DFT results

transition-state theory on r2SCAN+rVV10 with RPBE's prefactor predicts that an individual Co ad-atom on Co(0001) whose topmost layer has one in four atoms replaced by Ge (remark: not checked against measurements; the program warned about an electronic state; the added element's arrangement is assumed) has a rate per path of hopping in the easiest direction (25 °C) of 5.1e+06 s⁻¹, a rate per path of hopping in the easiest direction (100 °C) of 6.9e+07 s⁻¹, a rate per path of hopping in the easiest direction (250 °C) of 1.3e+09 s⁻¹ and a rate per path of hopping in the easiest direction (400 °C) of 6.9e+09 s⁻¹. transition-state theory on r2SCAN+rVV10 gives a single O adatom on Cu(111) (remark: this method missed its lab check on barriers) a rate per path of hopping in the easiest direction (25 °C) of 1.7e+06 s⁻¹, a rate per path of hopping in the easiest direction (100 °C) of 3.8e+07 s⁻¹, a rate per path of hopping in the easiest direction (250 °C) of 1.3e+09 s⁻¹ and a rate per path of hopping in the easiest direction (400 °C) of 9.4e+09 s⁻¹. transition-state theory on r2SCAN+rVV10 predicts that a single Cu adatom on W(110) with Sb in a quarter of its top layer (remark: not checked against measurements; a lower route may have been missed; the added element's arrangement is assumed) has a rate per path of hopping in the easiest direction (25 °C) of 0.34 s⁻¹, a rate per path of hopping in the easiest direction (100 °C) of 140 s⁻¹, a rate per path of hopping in the easiest direction (250 °C) of 130000 s⁻¹ and a rate per path of hopping in the easiest direction (400 °C) of 5.9e+06 s⁻¹. transition-state theory on RPBE with r2SCAN+rVV10's prefactor gives a single Cu adatom on two layers of pseudomorphic Ir on Ru(0001) (remark: not checked against measurements; the added element's arrangement is assumed) a rate per path of hopping in the easiest direction (25 °C) of 1.3e+10 s⁻¹ and a rate per path of hopping in the easiest direction (100 °C) of 3.6e+10 s⁻¹. transition-state theory on r2SCAN+rVV10 gives a single Mo adatom on Mo(110) with Ta in a quarter of its top layer (remark: not checked against measurements; the added element's arrangement is assumed) a rate per path of hopping in the easiest direction (25 °C) of 3.3e-07 s⁻¹, a rate per path of hopping in the easiest direction (100 °C) of 0.0020 s⁻¹, a rate per path of hopping in the easiest direction (250 °C) of 42 s⁻¹ and a rate per path of hopping in the easiest direction (400 °C) of 10000 s⁻¹. transition-state theory on r2SCAN+rVV10 gives an isolated W adatom on Ta(110) under 1.5% biaxial compressive strain (remark: not checked against measurements) a rate per path of hopping in the easiest direction (25 °C) of 0.92 s⁻¹, a rate per path of hopping in the easiest direction (100 °C) of 280 s⁻¹, a rate per path of hopping in the easiest direction (250 °C) of 190000 s⁻¹ and a rate per path of hopping in the easiest direction (400 °C) of 7.2e+06 s⁻¹. transition-state theory on RPBE with PBEsol's prefactor predicts that an individual Rh ad-atom on Rh(111) whose topmost layer has one in four atoms replaced by Al (remark: not checked against measurements; the added element's arrangement is assumed) has a rate per path of hopping in the easiest direction (25 °C) of 1.3e+06 s⁻¹, a rate per path of hopping in the easiest direction (100 °C) of 2.3e+07 s⁻¹, a rate per path of hopping in the easiest direction (250 °C) of 6.4e+08 s⁻¹ and a rate per path of hopping in the easiest direction (400 °C) of 4.1e+09 s⁻¹. transition-state theory on RPBE with r2SCAN+rVV10's prefactor gives a single Al adatom on Al(111) with Ta in a quarter of its top layer (remark: not checked against measurements; the added element's arrangement is assumed) a rate per path of hopping in the easiest direction (25 °C) of 1.6e+07 s⁻¹, a rate per path of hopping in the easiest direction (100 °C) of 1.7e+08 s⁻¹, a rate per path of hopping in the easiest direction (250 °C) of 2.4e+09 s⁻¹ and a rate per path of hopping in the easiest direction (400 °C) of 1.1e+10 s⁻¹.